ordered Mg0.25Cd0.75Te (Amm2), Bi on the Te site (next to 2 Cd and 2 Mg), 1 in every 16 substituted | r2SCAN+SOC (remark: doubtful: it includes the strain energy of another functional's geometry) | ΔE_sub: 2.3 eV
(101)-oriented NiFe surface (I41/amd), 12.5 Å thick layer | HSE12s (remark: doubtful: it includes the strain energy of another functional's geometry) | E_surf: 1.3 J m⁻²
Sr2PtNi3Sb4 (P-4m2), neutral Sb-on-Ni antisite (5-fold site), 30 atoms per supercell, pure elements as reference | DFT-r2SCAN | formation enthalpy: 1.7 eV
Sc4Pd2Al (R-3m), neutral Al self-interstitial, 28 atoms per supercell, pure elements as reference | SevenNet-l3i5 (machine-learned potential) | formation enthalpy: -1.2 eV
CsRbMgCrH6 (P3m1) | DFT-r2SCAN | calculated band-gap energy: 0.6 eV
Nb3W3Mo (Cm) | DFT-PBEsol | DOS near EF (about ±0.4 eV): 0.601 states/eV per atom
(010)-oriented Ir2NiCu2Al5 surface (Amm2), 6.3 Å thick layer | DFT-PBEsol | E_surf: 1.6 J m⁻²
Ir3Ni7 (C2/m), neutral H interstitial, 30-atom cell, Ir-rich | MACE-MPA-0 (machine-learned potential) | formation enthalpy: 0.2 eV
CaRuIrSi2 (I-4m2), neutral Ir monovacancy, 25 atoms per supercell, pure elements as reference | DFT-PBEsol | formation enthalpy: 3.1 eV
MnAuO3 (P-1) | WC (remark: not the ground state) | highest spin moment of any atom: 3.592 Bohr magnetons
zinc-blende ZnS (F-43m), Co on the Zn site, doped with 12.5% cobalt | vdW-DF-C09 | net spin magnetic moment per cell: 3 Bohr magnetons | highest spin moment of any atom: 2.321 Bohr magnetons
(11-20)-oriented Mo2GaC surface (R3m), 6.0 Å thick layer | DFT-PBEsol | E_surf: 2.6 J m⁻²
ordered Mg0.25Zn0.75Se0.25Te0.75 (Cm) | DFT-r2SCAN | unit-cell parameter a: 15.93 angstrom | cell length b: 4.293 angstrom | c-axis lattice parameter: 7.447 angstrom
Mg2Hg3Zn2SbTe6 (P1), far pair | PET-OMAD-S (machine-learned potential) (remark: doubtful: the cells may differ in a second way, such as a distortion that only some of them made, so their differences needn't come from the stated change) | defect pairing energy (negative when pairing is favourable): 0.396 eV
Mg2Ga (P-62m) | DFT-PBEsol | DOS near EF (about ±0.2 eV): 0.331 states/eV per atom
Hf6N5 (C2/m), neutral Hf self-interstitial, cell size N_atoms = 33 | DFT-r2SCAN | DOS near EF (about ±0.4 eV): 0.351 states/eV per atom